First-principles data

Task: estimate the HSE06 + SOC result for p-type carriers in beta-GaSe.
Answer: Seebeck coefficient at 600 K (doping 1e+21 per cm³) 42 μV/K

Task: estimate the HSE06 + SOC result for p-type carriers in 51R-SiC.
Answer: Seebeck coefficient at 600 K (doping 1e+18 per cm³) 687 μV/K, Seebeck coefficient at 600 K (doping 1e+19 per cm³) 488 μV/K, Seebeck coefficient at 600 K (doping 1e+20 per cm³) 292 μV/K and Seebeck coefficient at 600 K (doping 1e+21 per cm³) 118 μV/K

Q: What does HSE06 + SOC give for negative charge carriers (e⁻) in calcium magnesium telluride CaMgTe2 [R-3m]?
A: The Seebeck coefficient at 600 K (doping 1e+18 per cm³) is -564 μV/K, the Seebeck coefficient at 600 K (doping 1e+19 per cm³) is -368 μV/K, the Seebeck coefficient at 600 K (doping 1e+20 per cm³) is -192 μV/K and the Seebeck coefficient at 600 K (doping 1e+21 per cm³) is -87 μV/K.

Q: What does HSE06 + SOC give for negative charge carriers (e⁻) in Li2B6O9F2 [Cc]?
A: The Seebeck coefficient at 600 K (doping 1e+21 per cm³) is -27 μV/K.